Calculations on adsorbed layer of I atoms on Si-terminated NbSi2(10-12) (in-plane cell area 1.53 nm²) with r2SCAN+rVV10//rev-vdW-DF2 (remark: not checked against measurements) yield a mean reaction energy per adsorbate for forming the adlayer from I2(g), at 0.7 nm⁻² of -1.84 eV, a mean reaction energy per adsorbate for forming the adlayer from I2(g), at 2.6 nm⁻² of -1.87 eV, a mean reaction energy per adsorbate for forming the adlayer from I2(g), at 3.9 nm⁻² of -1.79 eV and a mean reaction energy per adsorbate for forming the adlayer from I2(g), at 5.2 nm⁻² of -1.76 eV.
Calculations on atomic molybdenum adsorbed as a layer on Si-terminated tetragonal MoSi2(112) (in-plane cell area 1.24 nm²) with RPBE//rev-vdW-DF2 (remark: not checked against measurements; the surface itself rearranges; lies above a mixture of thinner and denser layers in rev-vdW-DF2; may be far too high, as forms that rebuild the surface were set aside) yield a mean formation energy per adsorbate at 14.5 per nm², against Mo(s) of 0.56 eV.
Calculations on a cyclopentadienyl (Cp) adlayer on Ni/Si-terminated NiSi(111) (in-plane cell area 1.54 nm²) with optB88-vdW//rev-vdW-DF2 (remark: not checked against measurements) yield a mean formation energy per adsorbate at 0.6 per nm², against CH4(g) and H2(g) of 4.28 eV, a mean formation energy per adsorbate at 1.3 per nm², against CH4(g) and H2(g) of 4.32 eV, a mean formation energy per adsorbate at 1.9 per nm², against CH4(g) and H2(g) of 4.35 eV and a mean formation energy per adsorbate at 2.6 per nm², against CH4(g) and H2(g) of 4.37 eV.
With optB88-vdW//rev-vdW-DF2, we obtain for atomic C adlayer on Al/Co-terminated CoAl(110) (in-plane cell area 0.91 nm²) (remark: not checked against measurements) a mean formation energy per adsorbate at 1.1 per nm², against CH4(g) and H2(g) of 1.51 eV, a mean formation energy per adsorbate at 4.4 per nm², against CH4(g) and H2(g) of 1.68 eV, a mean formation energy per adsorbate at 5.5 per nm², against CH4(g) and H2(g) of 1.96 eV and a mean formation energy per adsorbate at 6.6 per nm², against CH4(g) and H2(g) of 2.13 eV.
Calculations on an adlayer of CHC on Co/Si-terminated CoSi2(110) (1.21 nm² cell) with r2SCAN+rVV10//rev-vdW-DF2 (remark: not checked against measurements) yield a mean formation energy per adsorbate at 0.8 per nm², against CH4(g) and H2(g) of 3.26 eV, a mean formation energy per adsorbate at 3.3 per nm², against CH4(g) and H2(g) of 3.32 eV, a mean formation energy per adsorbate at 4.9 per nm², against CH4(g) and H2(g) of 3.44 eV and a mean formation energy per adsorbate at 6.6 per nm², against CH4(g) and H2(g) of 3.59 eV.
Calculations on a layer of O adatoms on the N-terminated ε-TaN(10-11) surface (in-plane cell area 1.12 nm²) with optB88-vdW//rev-vdW-DF2 (remark: not checked against measurements; the surface itself rearranges; the thin slab's top layer has slid) yield a mean reaction energy per adsorbate for forming the adlayer from O2(g), at 12.5 nm⁻² of -3.59 eV.
Calculations on an adlayer of TaCp on Al-terminated Al3Ta(110) (in-plane cell area 1.86 nm²) with RPBE//rev-vdW-DF2 (remark: not checked against measurements; at best metastable in rev-vdW-DF2; a forced packing, past saturation) yield a mean energy of formation per adsorbate from Ta(s), CH4(g) and H2(g) at 4.8 per nm² of 7.50 eV.
Calculations on N(CH3)2(ads) on NiAl(110), mixed Al–Ni termination (in-plane cell area 0.94 nm²) with r2SCAN+rVV10//rev-vdW-DF2 (remark: not checked against measurements) yield an adlayer energy of formation normalized per adsorbate, 1.1 adsorbates per nm², reference gases CH4, NH3 and H2 of 1.70 eV, an adlayer energy of formation normalized per adsorbate, 2.1 adsorbates per nm², reference gases CH4, NH3 and H2 of 1.71 eV, an adlayer energy of formation normalized per adsorbate, 3.2 adsorbates per nm², reference gases CH4, NH3 and H2 of 1.73 eV, an adlayer energy of formation normalized per adsorbate, 4.3 adsorbates per nm², reference gases CH4, NH3 and H2 of 1.80 eV and an adlayer energy of formation normalized per adsorbate, 5.3 adsorbates per nm², reference gases CH4, NH3 and H2 of 1.98 eV.